{"compound": "monoclinic Sn2Ge4Si3C3", "space_group": "Cm, No. 8", "method": "DFT (PBEsol)", "density of states within about 0.4 eV of the Fermi level [states/eV per atom]": 0.203, "shear modulus (Hill average) [GPa]": 47.83, "Young's modulus (Hill average) [GPa]": 122.7, "highest zone-centre vibration of the computed cell [cm⁻¹]": 607.2, "energy of mixing from Ge2SiC and Sn2SiC in the P3m1 structure [meV/atom]": 8.169, "Poisson's ratio (Hill average)": 0.282}